Computed values

formula, space group, system, method, remark, result, measured
ordered MoS0.5Se1.5, #156, "biaxially strained by +2% in the (0001) plane, cell otherwise fixed", PBE+D3(BJ), -, directionally averaged hole effective mass (harmonic mean) 0.792 m₀; strain energy 10.89 meV/atom; mean in-plane stress (negative in compression) 4.496 GPa, -
Ca3NAs, #221, -, GLLB-SC, -, directionally averaged hole effective mass (harmonic mean) 0.306 m₀, -
CsSrCl3, #8, [100] axis strained uniaxially by -0.75%, DFT (PBEsol), doubtful, directionally averaged hole effective mass (harmonic mean) 2.138 m₀, -
ordered MoS1.5Se0.5, #156, +3% biaxial strain parallel to (0001), WC, doubtful: the gap is so narrow that the bands may be inverted, directionally averaged hole effective mass (harmonic mean) 0.635 m₀, -
ordered InAl0.5Ga0.5O3, #146, -, DFT (PBEsol), -, directionally averaged hole effective mass (harmonic mean) 1.653 m₀, -
huntite-type YSc3B4O12, -, -, DFT (PBE), -, directionally averaged hole effective mass (harmonic mean) 2.551 m₀, -
TiO2, #154, -, DFT (PBEsol), doubtful, directionally averaged hole effective mass (harmonic mean) 1.681 m₀, "TiO2 (anatase, I41/amd): hole mass 0.8 m_e"
Sn3SiO8, P2, +2% uniaxial strain along [100], DFT (PBEsol), doubtful, directionally averaged hole effective mass (harmonic mean) 2.204 m₀, -